W₄MoC₅ (#38) by DFT-PBEsol -> lowest optical phonon at the zone centre (negative if imaginary) 168.1 cm⁻¹, electron-phonon coupling constant λ 0.155, electrons' mean free path at 300 K 24.05 nm
Pb₆SnTe₇ (#166) by DFT-PBEsol -> lowest optical phonon at the zone centre (negative if imaginary) 24.70 cm⁻¹, mean lattice thermal conductivity at 300 K 1.742 W/(m K), lattice thermal conductivity across the c axis at 300 K 1.662 W/(m K), lattice thermal conductivity along the c axis at 300 K 1.903 W/(m K), mean lattice thermal conductivity at 300 K with a single isotope of each element 1.748 W/(m K)